Simulation summary

## Ti2TaAl5 [P4/mmm]
RPBE results
D(E) averaged from about 0.2 eV below to about 0.2 eV above EF: 0.529 states/eV per atom

## γ-MgAgSb, external pressure of 6 GPa
r²SCAN results
D(E) averaged from about 0.2 eV below to about 0.2 eV above EF: 0.099 states/eV per atom

## Mg3S2 [R32]
PBEsol results
D(E) averaged from about 0.2 eV below to about 0.2 eV above EF: 0.438 states/eV per atom

## NaNSe3 [R-3c]
revPBE results
remark: doubtful: it relaxed to a cell whose proportions differ from the given one's by over 8%
D(E) averaged from about 0.2 eV below to about 0.2 eV above EF: 0.698 states/eV per atom

## TiZrC2 [I4_1/amd]
r²SCAN results
D(E) averaged from about 0.2 eV below to about 0.2 eV above EF: 0.131 states/eV per atom
G_Hill: 171.0 GPa
VRH-averaged elastic modulus E: 414.4 GPa
stiffness matrix element C11: 475.0 GPa
stiffness matrix element C12: 115.6 GPa
stiffness matrix element C13: 120.8 GPa

## Cu3Au-type ZrIr3
revPBE results
D(E) averaged from about 0.2 eV below to about 0.2 eV above EF: 0.726 states/eV per atom
average vF: 4.935 10⁵ m/s

## VNb2N3 [P-6m2]
PBEsol results
D(E) averaged from about 0.2 eV below to about 0.2 eV above EF: 0.145 states/eV per atom
Drude ħω_p (rms average over x, y and z): 1.713 eV
Drude plasma frequency for light polarized in the basal plane: 1.880 eV
unscreened plasma frequency along c: 1.315 eV
(ρλ)_avg over directions: 49.88 10⁻¹⁶ Ω m²
ρ0λ within the basal plane: 40.85 10⁻¹⁶ Ω m²

## hexagonal close-packed Tc
PBEsol results
D(E) averaged from about 0.2 eV below to about 0.2 eV above EF: 0.970 states/eV per atom
average vF: 5.174 10⁵ m/s
G_Hill: 153.9 GPa
VRH-averaged elastic modulus E: 399.5 GPa
stiffness matrix element C11: 534.6 GPa
stiffness matrix element C12: 245.9 GPa
expt.: shear modulus = 124 GPa (hcp, polycrystal, 78 K), Young's modulus = 322 GPa (hcp, polycrystal, 298 K)